First-principles data

When AlBN₂ in #156 ((0001) plane strained biaxially by -4.5%) is calculated with HSE06, the computed bandgap energy is 4.67 eV.

We ran PET-OMAD-S (machine-learned potential) on NbTiMo2Si8 in Pm (remark: without LO-TO splitting) and found that its highest phonon wavenumber at q = 0 (without LO–TO splitting) is 409 cm-1.

When Ga₃AlAs₄ in #25 (constrained to the Ga₃AlP₄ lattice) is calculated with LDA, the computed E_g^dir is 1.269 eV. Experiment gives Ga0.75Al0.25As (alloy, F-43m) a band gap of 1.81 eV (film, 300 K, direct, reflectivity).

We ran EAM (force field) on CoAl₂ in #164 (remark: doubtful: it relaxed to a cell whose proportions differ from the given one's by over 8%; without LO-TO splitting) and found that its highest phonon wavenumber at q = 0 (without LO–TO splitting) is 285 cm-1.

We ran PBE on Ca₄PNbS₈ in #12 and found that its ρ_calc is 2.818 g/cm³, its mean nearest-neighbor separation is 2.519 Å, its a-axis length is 15.02 Å, its length of lattice vector b is 4.728 Å, its unit cell dimension c is 9.401 Å and its β (conventional cell) is 107.4 deg.

When Si₂CGe in #156 ((0001) plane strained biaxially by +1%) is calculated with PBEsol, the a-axis length is 3.478 Å, the unit cell dimension c is 17.57 Å, the ρ_calc is 3.812 g/cm³, the mean nearest-neighbor separation is 2.055 Å, the min. Ge–1NN distance is 2.269 Å and the longest center-to-vertex distance in the Ge coordination polyhedron is 2.384 Å.

We ran optB88-vdW on HfSSe in P3m1 and found that its elastic stiffness c33 is 41.22 GPa and its elastic stiffness c44 is 10.87 GPa.

When AlBNP in #187 is calculated with PBE+D3(BJ), the volume per atom is 14.0 Å^3/atom.